{"formula": "gallium zinc oxide (amorphous, 2 Ga per 1 Zn)", "case": "O atom (bonded to 1 Ga and 2 Zn; 1.79 Å from the defect) at an O vacancy holding two H (charge +2; as one H on metal and a hydroxyl; the missing O was bonded to 2 Ga and 2 Zn; nearest metals Ga at 1.9 Å, Zn at 1.9 Å, Ga at 2.4 Å, Zn at 2.5 Å and Zn at 3.3 Å)", "xc": "DFT-r2SCAN", "remark": "not checked against measurements; a learned potential made the glass; without the cell's charged background, about 0.2 eV higher per unit of positive charge; with the core hole its sign may differ", "initial-state contribution to the O 1s binding energy shift from the average over O atoms in the defect-free film [eV]": 0.14, "initial-state oxygen 1s core-electron binding energy minus that of the same atom without the defect [eV]": 0.73}
{"formula": "monoclinic HfO2", "sg": "P21/c", "case": "In on Hf's site next to S on O's site, charge 0, spin 1/2, on the O site with 3 Hf at a mean 2.08 Å, about C1 symmetry, nucleus: O with 3 Hf at 2.08 to 2.14 Å, 2.99 Å from the atom with the most spin", "xc": "DD-PBE0 on HSE06 geometries", "remark": "this charge is never the stable one", "Fermi contact hyperfine coupling a_iso of ¹⁷O [MHz]": -6.83, "anisotropic ¹⁷O hyperfine coupling constant b (A∥ = a + 2b) [MHz]": -4.17, "¹⁷O quadrupole coupling constant [MHz]": 1.83, "Voronoi spin population of the atom [electrons]": 0.028}